DFT results

Q: What does DFT-PBEsol give for Hf3ZrTa4N4 [I4mm]?
A: The density of states within about 0.4 eV of the Fermi level is 0.448 states/eV per atom, the shear modulus (Hill average) is 110.1 GPa, the Young's modulus (Hill average) is 286.0 GPa, the highest zone-centre vibration of the computed cell is 594.5 cm⁻¹, the energy of mixing from ZrTaN and HfTaN in the P4/nmm structure is 0.606 meV/atom and the Poisson's ratio (Hill average) is 0.299.

Task: estimate the DFT (r2SCAN) result for Al4Ga3InLa2 [Amm2].
Answer: density of states within about 0.4 eV of the Fermi level 0.435 states/eV per atom, highest zone-centre vibration of the computed cell 286.5 cm⁻¹ and energy of mixing from LaGa2Al2 and LaIn2Al2 in the I4/mmm structure 6.015 meV/atom

Task: estimate the AM05 result for NbScGe [P4/nmm].
Answer: density of states within about 0.4 eV of the Fermi level 0.773 states/eV per atom

Task: estimate the DFT-PBEsol result for PdWTi2 [Immm].
Answer: density of states within about 0.4 eV of the Fermi level 0.567 states/eV per atom and highest zone-centre vibration of the computed cell 301.0 cm⁻¹

Task: estimate the SCAN+rVV10 result for L12 VNi3 [Pm-3m].
Answer: density of states within about 0.4 eV of the Fermi level 0.916 states/eV per atom, spin polarisation near the Fermi level 75.46 % and largest spin moment on one atom 1.084 μB

Q: What does DFT-PBEsol give for AuCu2Y2Ca [I4mm]?
A: The density of states within about 0.4 eV of the Fermi level is 0.643 states/eV per atom, the shear modulus (Hill average) is 31.53 GPa, the Young's modulus (Hill average) is 81.76 GPa, the elastic constant C11 is 115.8 GPa, the elastic constant C12 is 36.99 GPa and the elastic constant C13 is 46.62 GPa.

Q: What does DFT (LDA) give for Cu2CaSi2 [Fmmm]?
A: The density of states within about 0.4 eV of the Fermi level is 0.309 states/eV per atom.

Q: What does hybrid DFT (HSE06) give for Ti3C2Ge [P6_3/mmc] (under biaxial strain of +0.8% in the (0001) plane)?
A: The density of states within about 0.4 eV of the Fermi level is 0.259 states/eV per atom.

Task: estimate the DFT (r2SCAN) result for Pb2Ge7Si [Cm].
Answer: density of states within about 0.4 eV of the Fermi level 0.085 states/eV per atom and highest zone-centre vibration of the computed cell 368.1 cm⁻¹

Task: estimate the WC result for AuSn [I4/mmm].
Answer: density of states within about 0.4 eV of the Fermi level 0.456 states/eV per atom

Task: estimate the r2SCAN+rVV10 result for CaSrSb4 [P-1] (under biaxial strain of +0.5% in the (001) plane) (remark: doubtful).
Answer: density of states within about 0.4 eV of the Fermi level 0.253 states/eV per atom

Q: What does mBEEF give for Sc2SiGe [Pm]?
A: The density of states within about 0.4 eV of the Fermi level is 0.484 states/eV per atom.

Q: What does DFT-PBEsol give for Sn2TiZr5 [I4/mmm]?
A: The density of states within about 0.4 eV of the Fermi level is 1.231 states/eV per atom.

Task: estimate the DFT (r2SCAN) result for CoGe2 [Cmce] (-1.5% biaxial strain in the (100) plane).
Answer: density of states within about 0.4 eV of the Fermi level 0.367 states/eV per atom, energy relative to the unstrained cell 5.893 meV/atom and mean in-plane stress, positive in tension -4.568 GPa

Task: estimate the hybrid DFT (HSE06) result for La2SbO2 [I4/mmm].
Answer: density of states within about 0.4 eV of the Fermi level 0.148 states/eV per atom and highest zone-centre vibration of the computed cell 540.4 cm⁻¹

Q: What does DFT (r2SCAN) give for In2Ga3P3Te3 [Pmm2]?
A: The density of states within about 0.4 eV of the Fermi level is 0.063 states/eV per atom and the highest zone-centre vibration of the computed cell is 362.3 cm⁻¹.